Calculated properties

hexagonal GaInO3 (space group P63/mmc, no. 194) by DFT-LDA => directionally averaged hole effective mass (harmonic mean) 1.571 m₀
monoclinic Zn3MgO4 (space group Cm, no. 8), under uniaxial strain of -1% in the [001] direction by GGA-PBEsol => a-axis length 11.80 Å, lattice parameter b 3.270 Å, cell length c 5.553 Å, mass density 4.994 g/cc, average nearest-neighbour interatomic distance 1.967 Å, shortest Mg–neighbor distance in the first coordination shell 1.958 Å